Simulation summary

Q: What does SevenNet-0 (machine-learned potential) give for orthorhombic Pb₃Mg₂Se₃S₂ (Imm2) (uniaxial [100] strain of +1.5%)?
A: The E_strain is 1.103 meV per atom and the uniaxial stress (tension positive) is 0.930 GPa.

Q: What does PET-OMat-S (machine-learned potential) give for monoclinic MnMg₅S₆ (C2/m)?
A: The bulk elastic modulus is 68 GPa.

Task: estimate the r2SCAN+rVV10 result for LiVPtHg (F-43m).
Answer: E_f -0.16 eV/atom

Q: What does AM05 give for tetragonal Al₂CuCoRu₂Ti₂ (I4̄)?
A: The density of states within about 0.4 eV of the Fermi energy is 0.466 states/eV per atom.